r²SCAN+rVV10 predicts that the HCl adsorption complex on clean Cu(100) (coverage 0.99 per nm², reacted: split into Cl (on Cu) and H (on Cu), 1 Cl-H bond opened) (remark: this method missed its lab check; other products may be lower) has a reactive adsorption energy from the gas (negative if exothermic) of -1.88 eV.

PBEsol gives polar orthorhombic (Pca21) ZrO2 with Si on 6.25% of the cation sites ((111) film at -1% biaxial strain, one quasi-random Zr30Si2O64 cell, uniform polarization reversal with the polar and spacer layers swapping roles) (remark: not checked against measurements) a switching barrier of 12.4 meV per formula unit, an energy of the reversed state relative to the start, with the dopants left in place of -3.0 meV per formula unit and a spontaneous polarization (half the charge switched along c) of 42.4 μC/cm².

PBEsol ΔSCF on r²SCAN+rVV10 geometries predicts that a C atom (bonded to 3 H and Ga; C-Ga 1.99 Å; one of 2 alike) of intact adsorbed GaMe3 on hydroxylated monoclinic HfO2(-111), with 2.3 terminal OH and 2.3 bridging OH per nm² (coverage 0.76 per nm²) (remark: its lab check passed, but had no case like this) has a core-level C 1s binding energy (from the vacuum level of the adsorbate-free surface, calibrated to one measured line) of 288.39 eV.

RPBE gives the hcp Ru(0001) / 3.5 O atoms per nm² / fcc Rh(111) junction (listed from the bottom up, strained by up to 0.3%, close-packed rows parallel) (remark: the same calculation in r2SCAN missed its lab check; an idealized interface; the parted faces rebuild; a lower structure may exist) a work of separation (at the weakest cut) of 2.46 J/m².

HSE06 gives a substitutional Tl impurity in Si (charge 0, spin 1/2, about C3v symmetry, nucleus: Si with 3 Si at 2.33 Å and 1 Tl at 2.64 Å, with the most spin) (remark: probably depends on the cell's size) a net spin on the atom (in its Voronoi cell) of 0.215 electrons, a net s spin on the atom (in its PAW sphere) of 0.006 electrons, a net p spin on the atom (in its PAW sphere) of 0.085 electrons and a net d spin on the atom (in its PAW sphere) of 0.002 electrons.

r²SCAN+rVV10 gives SiMe3(NMe2) adsorbed on hydroxylated bixbyite In2O3(111), with 3.4 bridging OH per nm² (coverage 0.56 per nm², intact) a deformation energy of the surface of 0.26 eV, a deformation energy of the adsorbate of 0.25 eV, an interaction energy of the deformed adsorbate and surface of -1.53 eV and a nonlocal dispersion term of the adsorption energy of -0.60 eV.

r²SCAN+rVV10 predicts that a cluster of 3 Pd atoms on the bare GaN(10-10) surface (most stable isomer lying flat on the surface) has a shortest Pd-Pd distance within the cluster of 2.58 Å, a shortest distance to a surface N atom of 2.12 Å, a net Bader charge on the cluster of 0.00 e, a net Hirshfeld spin moment on the cluster of 1.6 μB and an adhesion energy against the free cluster frozen in this shape (positive if bound) of 5.93 eV.

r²SCAN on r²SCAN+rVV10 geometries predicts that a surface O atom (bonded to 3 Ga; 4.1 Å below the adsorbate-free surface's top heavy atom) beside intact adsorbed AlCl3 on InGaZnO4 (amorphous, 6.9 surface OH per nm²) (adsorbate coverage of 0.86 per nm²) (remark: one small patch, and a learned potential made the glass; the surface is metastable, as it has a lower form; a bond of the surface opens) has a Bader charge of O (ground state) of -1.30 e and a Bader charge of O (with the core hole, counting its charge) of -0.80 e.

ωB97X-D3(BJ) gives gaseous V(OMe)2⁻ (triplet, anion of: dimethoxovanadium) a Hirshfeld charge on the V atom of -0.22 e, a Hirshfeld charge on each methoxo ligand of -0.39 e, a Hirshfeld spin population on the V atom of 2.11 and a Hirshfeld spin population on each methoxo ligand of -0.06.

LAK gives CoGe3La (space group I4mm) (r2SCAN-relaxed structure) a mean Fermi velocity of 5.42 ×10⁵ m/s.

r²SCAN+rVV10 gives Nb,N-codoped polar orthorhombic ZrO2 (Pca2₁) with Nb on 12.5% of cation sites and N on 6.25% of anion sites (stress-free, Zr28Nb4O60N4 SQS supercell, one configuration) a mean static permittivity (at fixed strain) of 27.6, a static permittivity along the long axis a (at fixed strain) of 22.9, a static permittivity along b (at fixed strain) of 29.1 and a static permittivity along the polar axis c (at fixed strain) of 30.6.

r2SCAN gives an In atom (neighbours O at 2.12, 2.13, 2.15 and 2.28 Å; nearest metal Zn at 3.02 Å; 3.48 Å from the defect) with the most spin in its sphere at an O vacancy holding one H (charge 0; as H on metal; the missing O was bonded to 1 In, 1 Ga and 2 Zn; nearest metals Zn at 1.9 Å, Ga at 2.0 Å, In at 2.1 Å, Zn at 2.3 Å and Zn at 3.4 Å) in non-crystalline In–Ga–Zn oxide with [In]:[Ga]:[Zn] = 1:1:2 (remark: not checked against measurements; a learned potential made the glass; it may ionize in a larger cell; this method's Ga and In couplings were 30 to 70% too small in two measured radicals; the isotropic part lacks core polarization; this form is never the stable one in HSE06) an isotropic ¹¹⁵In hyperfine coupling of 2321 MHz, a principal ¹¹⁵In hyperfine value (smallest in size) of 2265 MHz, a principal ¹¹⁵In hyperfine value (middle in size) of 2271 MHz and a principal ¹¹⁵In hyperfine value (largest in size) of 2427 MHz.